Calculated properties

LC-ωPBE-D3(BJ)/SMD//B3LYP-D4 with no outer waters gives the aqueous conversion of [Cu(C6H5O3)(H2O)4]⁺ (octahedral, doublet, ligand bound by 1 carbonyl O and 1 phenolic O) to [Cu(C6H5O3)(H2O)2]⁺ (square planar, doublet, ligand bound by 1 carbonyl O and 1 phenolic O) (balanced by liquid water; ligand, in any protonation state: maltolate) (remark: not checked against measurements) a standard Gibbs free energy change at 25 °C of -7.9 kJ/mol.

ωB97M-V/SMD//B3LYP-D4 with no outer waters predicts that the aqueous conversion of [Fe(C2H8N2)(OH)(H2O)3]⁺ (distorted octahedral, quintet, ligand bound by 2 amine N) to [Fe(C2H8N2)(OH)(H2O)]⁺ (tetrahedral, quintet, ligand bound by 2 amine N) (balanced by liquid water; ligand, in any protonation state: ethylenediamine) (remark: not checked against measurements) has a standard Gibbs free energy change at 25 °C of 7.4 kJ/mol.

r2SCAN-D4/SMD//B3LYP-D4 with no outer waters gives the aqueous conversion of [Fe(C3H4N2)2(H2O)4]²⁺ (octahedral, quintet, ligand bound by 2 ring N, protonated at ring N ×2) to [Fe(C3H4N2)2(H2O)3]²⁺ (trigonal bipyramidal, quintet, ligand bound by 2 ring N, protonated at ring N ×2) (balanced by liquid water; ligand, in any protonation state: pyrazole) (remark: not checked against measurements) a standard Gibbs free energy change at 25 °C of 3.6 kJ/mol.

ωB97M-V/SMD//B3LYP-D4 with no outer waters predicts that the aqueous conversion of [Zn(C7H4O3)(H2O)4] (octahedral, singlet, ligand bound by 1 carboxyl O and 1 phenolic O) to [Zn(C7H5O3)(OH)(H2O)3] (trigonal bipyramidal, singlet, ligand bound by 1 carboxyl O, protonated at phenolic O) (balanced by liquid water; ligand, in any protonation state: salicylate) (remark: not checked against measurements) has a standard Gibbs free energy change at 25 °C of 10.8 kJ/mol.

PBE0-D3(BJ)/SMD//B3LYP-D4 with no outer waters gives the aqueous conversion of [Pb(SO4)(OH)(H2O)]⁻ (distorted trigonal pyramidal, singlet, ligand bound by 1 sulfuryl O) to [Pb(SO4)(OH)(H2O)2]⁻ (seesaw, singlet, ligand bound by 1 sulfuryl O) (balanced by liquid water; ligand, in any protonation state: sulfate) (remark: not checked against measurements) a standard Gibbs free energy change at 25 °C of 14.1 kJ/mol.

LC-ωPBE-D3(BJ)/SMD//B3LYP-D4 with no outer waters gives the aqueous conversion of [Hf(C2H3O2)2(OH)3(H2O)]⁻ (pentagonal bipyramidal, singlet, ligand bound by 3 carboxyl O) to [Hf(C2H3O2)2(OH)3(H2O)]⁻ (octahedral, singlet, ligand bound by 2 carboxyl O) (ligand, in any protonation state: acetate) (remark: not checked against measurements) a standard Gibbs free energy change at 25 °C of -9.1 kJ/mol.

ωB97M-V/SMD//B3LYP-D4 with 12 explicit outer waters and a learned potential's vibrations gives the aqueous conversion of [Ru(NH3)6(H2O)]⁴⁺ (capped trigonal prismatic, singlet) to [Ru(NH3)6]⁴⁺ (octahedral, triplet) (balanced by liquid water) (remark: not checked against measurements; unsure by about 10 kJ/mol) a standard Gibbs free energy change at 25 °C of 29.0 kJ/mol.

LC-ωPBE-D3(BJ)/SMD//B3LYP-D4 with no outer waters gives the aqueous conversion of [WO3(C6H5O3)(OH)]²⁻ (distorted octahedral, singlet, ligand bound by 1 carbonyl O and 1 phenolic O) to [WO2(C6H5O3)(OH)3]²⁻ (octahedral, singlet, ligand bound by 1 phenolic O) (balanced by liquid water; ligand, in any protonation state: maltolate) (remark: not checked against measurements) a standard Gibbs free energy change at 25 °C of 23.7 kJ/mol.

LC-ωPBE-D3(BJ)/SMD//B3LYP-D4 with no outer waters gives the aqueous conversion of [FeCl2(OH)(H2O)2]⁻ (trigonal bipyramidal, quintet) to [FeCl2(OH)(H2O)]⁻ (tetrahedral, quintet) (balanced by liquid water) (remark: not checked against measurements) a standard Gibbs free energy change at 25 °C of -7.7 kJ/mol.

ωB97M-V/SMD//B3LYP-D4 with no outer waters predicts that the aqueous conversion of [Fe(NO3)(OH)(H2O)4] (octahedral, quintet, ligand bound by 1 O) to [Fe(NO3)(OH)(H2O)2] (trigonal bipyramidal, quintet, ligand bound by 2 O) (balanced by liquid water; ligand, in any protonation state: nitrate) (remark: not checked against measurements) has a standard Gibbs free energy change at 25 °C of -0.6 kJ/mol.

ωB97M-V/SMD//B3LYP-D4 with no outer waters predicts that the aqueous conversion of [V(C4H4O6)(H2O)4]⁺ (octahedral, triplet, ligand bound by 1 alcohol O and 1 carboxyl O, protonated at alcohol O and carboxyl O) to [V(C4H4O6)(H2O)3]⁺ (octahedral, triplet, ligand bound by 1 alcohol OH and 2 carboxyl O, protonated at alcohol O and coordinated alcohol O) (balanced by liquid water; ligand, in any protonation state: L-tartrate) (remark: not checked against measurements) has a standard Gibbs free energy change at 25 °C of 9.9 kJ/mol.

LC-ωPBE-D3(BJ)/SMD//B3LYP-D4 with no outer waters gives the aqueous conversion of [Fe(C6H4O2)(OH)(H2O)2]⁻ (distorted trigonal bipyramidal, quintet, ligand bound by 2 phenolic O) to [Fe(C6H4O2)(OH)(H2O)]⁻ (tetrahedral, quintet, ligand bound by 2 phenolic O) (balanced by liquid water; ligand, in any protonation state: catecholate) (remark: not checked against measurements) a standard Gibbs free energy change at 25 °C of -6.8 kJ/mol.